Q: What does LDA give for ordered Sn0.25Ge0.625Si0.125 (Pm, no. 6) (remark: doubtful: it includes the strain energy of another functional's geometry)?
A: The E_form is 0.1 eV per atom.

Task: estimate the MACE-MPA-0 (machine-learned potential) result for Co2PdPtSi3Ge (Pm, no. 6).
Answer: E_form -0.5 eV per atom